| Crystal | System | Functional | Remark | log10 of the pseudo-first-order rate coefficient (s⁻¹) at 200 °C under 100 Pa of the co-reactant | log10 of the pseudo-first-order rate coefficient (s⁻¹) at 300 °C under 100 Pa of the co-reactant | log10 of the pseudo-first-order rate coefficient (s⁻¹) at 400 °C under 100 Pa of the co-reactant |
|---|---|---|---|---|---|---|
| gas-phase reaction MoF4 + NH3 → MoF3(NH2) + HF | - | transition-state theory on PBE0-D3(BJ) | not checked against measurements; the saddle lies below the separated products; the barrier from the reactants' complex may be much higher | 1.5 | 1.8 | 2.1 |
| gas-phase reaction SiMeCl3 + NH3 → SiCl3(NH2) + CH4 | - | transition-state theory on ωB97M(2)//PBE0-D3(BJ) | not checked against measurements; the barrier from the reactants' complex may be much higher | -21.3 | -17.2 | -14.2 |
| gas-phase reaction MoCpMe(CO)3 + NH3 → MoMe(NH2)(CO)3 + CpH | - | transition-state theory on ωB97M(2)//PBE0-D3(BJ) | not checked against measurements; the saddle lies below the separated products; the barrier from the reactants' complex may be much higher | -23.2 | -18.6 | -15.4 |
| the gas-phase reaction Rh(dmap)3 + NH3 → Rh(NH2)(dmap)2 + Hdmap | dmap: 1-dimethylamino-2-propoxo | transition-state theory on ωB97M-V//PBE0-D3(BJ) | not checked against measurements; the saddle lies below the separated products; the reactants first form a complex; the barrier from the reactants' complex may be much higher | 3.1 | 3.0 | 2.9 |
| gas-phase reaction Ge(dmamp)2 + NH3 → Ge(NH2)(dmamp) + Hdmamp | dmamp: 1-dimethylamino-2-methyl-2-propoxo | transition-state theory on PBE0-D3(BJ) | not checked against measurements; the barrier from the reactants' complex may be much higher | -6.3 | -4.8 | -3.7 |
| the gas-phase reaction Te(tBu)2 + NH3 → Te(tBu)(NH2) + isobutane | - | transition-state theory on PBE0-D3(BJ) | not checked against measurements; the barrier from the reactants' complex may be much higher | -21.8 | -17.6 | -14.5 |
| gas-phase reaction InMe2(dmp) + NH3 → InMe(NH2)(dmp) + CH4 | dmp: 3-dimethylaminopropyl | transition-state theory on PBE0-D3(BJ) | not checked against measurements; the barrier from the reactants' complex may be much higher | -7.5 | -5.8 | -4.5 |
| gas-phase reaction WCl6 + H2 → WHCl5 + HCl | - | transition-state theory on CCSD(T)//PBE0-D3(BJ) | not checked against measurements | -9.3 | -6.8 | -5.1 |
| gas-phase reaction BEt3 + H2S → BEt2(SH) + C2H6 | - | transition-state theory on ωB97M(2)//PBE0-D3(BJ) | not checked against measurements; the barrier from the reactants' complex may be much higher | -7.6 | -5.9 | -4.6 |
| the gas-phase reaction Ir(MeCp)(cod) + NH3 → Ir(NH2)(cod) + MeCpH | cod: 1,5-cyclooctadiene | transition-state theory on PBE0-D3(BJ)//ωB97M-V | not checked against measurements; the saddle lies below the separated products; a species has a lower, rearranged form; the barrier from the reactants' complex may be much higher | -15.3 | -11.0 | -8.1 |
| gas-phase reaction Ti(OiPr)4 + H2S → Ti(OiPr)3(SH) + iPrOH | - | transition-state theory on r2SCAN-D4//PBE0-D3(BJ) | not checked against measurements; the saddle lies below the separated products; the barrier from the reactants' complex may be much higher | -0.4 | 0.0 | 0.3 |
| gas-phase reaction ZnMe2 + H2O → ZnMe(OH) + CH4 | - | transition-state theory on ωB97M(2)//PBE0-D3(BJ) | not checked against measurements; the barrier from the reactants' complex may be much higher | -5.5 | -3.9 | -2.7 |